DFT results

r2SCAN gives Y₇Ru₆Sn₂₃ (P-3m1, no. 164) an average QTAIM atomic volume of Y of 16.2 Å3, an average QTAIM atomic volume of Ru of 21.4 Å3 and an average QTAIM atomic volume of Sn of 25.9 Å3.
r2SCAN+rVV10 predicts that Cs₂OsO₂Cl₄ (I4/mmm, no. 139) has an average QTAIM atomic volume of Cs of 36.4 Å3, an average QTAIM atomic volume of Os of 11.8 Å3, an average QTAIM atomic volume of O of 18.9 Å3 and an average QTAIM atomic volume of Cl of 30.0 Å3.
r2SCAN gives SrCe2ZnN4 (Cmcm) an average QTAIM atomic volume of Sr of 18.2 Å3, an average QTAIM atomic volume of Ce of 16.5 Å3, an average QTAIM atomic volume of Zn of 10.7 Å3 and an average QTAIM atomic volume of N of 15.7 Å3.
r2SCAN+rVV10 predicts that C16H13Br4N (P-1) has an average QTAIM atomic volume of C of 9.4 Å3, an average QTAIM atomic volume of H of 6.9 Å3, an average QTAIM atomic volume of N of 10.6 Å3 and an average QTAIM atomic volume of Br of 35.5 Å3.